Computed values

InAs (space group F-43m) doped with 5.6×10²⁰ cm⁻³ Ga occupying 3.12% of the In sublattice, ordered doping with neutral centers, lattice parameters constrained to undoped r2SCAN+rVV10 values, excluding spin-orbit coupling / LAK on r²SCAN geometries (remark: the same calculation in HSE06 missed its lab check) / calculated shift in bandgap energy from the undoped to the doped crystal (host-like band edges) -0.031 eV
BP (F-43m) with C on 1.56% of the B sites (6.7×10²⁰ cm⁻³), periodic array of neutral dopants, at the undoped r2SCAN lattice, no spin-orbit coupling / r2SCAN meta-GGA (remark: the same calculation in HSE06 missed its lab check) / calculated shift in bandgap energy from the undoped to the doped crystal (host-like band edges) -0.061 eV
GaSb (space group F-43m) doped with 2.7×10²⁰ cm⁻³ Cd occupying 1.56% of the Ga sublattice, ordered doping with neutral centers, lattice parameters constrained to undoped r2SCAN+rVV10 values, excluding spin-orbit coupling / TASK on r²SCAN geometries (remark: the same calculation in HSE06 missed its lab check) / calculated shift in bandgap energy from the undoped to the doped crystal (host-like band edges) -0.039 eV
F-43m phase of AlP with Se-for-P substitution at 6.25% of the P positions (doping level 1.5×10²¹ cm⁻³), periodic dopants in the neutral charge state, lattice vectors of the r2SCAN-relaxed undoped host, spin-orbit effects omitted / r2SCAN meta-GGA (remark: the same calculation in HSE06 missed its lab check) / calculated shift in bandgap energy from the undoped to the doped crystal (host-like band edges) 0.043 eV
F-43m phase of InP with Sb-for-P substitution at 6.25% of the P positions (doping level 1.2×10²¹ cm⁻³), ordered doping with neutral centers, lattice parameters constrained to undoped r2SCAN+rVV10 values, excluding spin-orbit coupling / HSE06 on r²SCAN geometries (remark: this method missed its lab check) / calculated shift in bandgap energy from the undoped to the doped crystal (host-like band edges) -0.057 eV
Zn2SnO4 (P4122) doped with Ta on 6.25% of the Sn sites (7.7×10²⁰ cm⁻³), periodic dopants in the neutral charge state, lattice vectors of the r2SCAN-relaxed undoped host, spin-orbit effects omitted / TASK on r²SCAN geometries (remark: the same calculation in HSE06 missed its lab check) / calculated shift in bandgap energy from the undoped to the doped crystal (host-like band edges) 0.051 eV
Ge-substituted 2H-MoTe2 (P63/mmc, 2.08% of Te replaced, N_Ge = 5.4×10²⁰ cm⁻³), bulk layered compound, periodic impurities in the neutral charge state, lattice vectors from r2SCAN+rVV10 before doping, SOC off / TASK on r²SCAN+rVV10 geometries (remark: not checked against measurements) / calculated shift in bandgap energy from the undoped to the doped crystal (host-like band edges) 0.006 eV
Ta_Ti-doped cubic SrTiO3 (Pm-3m) at 12.5% Ti-site occupancy (2.1×10^21 cm^-3), periodic dopants in the neutral charge state, lattice vectors of the r2SCAN-relaxed undoped host, spin-orbit effects omitted / r2SCAN meta-GGA (remark: the same calculation in HSE06 missed its lab check; forms that distort the whole host were lower) / calculated shift in bandgap energy from the undoped to the doped crystal (host-like band edges) 0.249 eV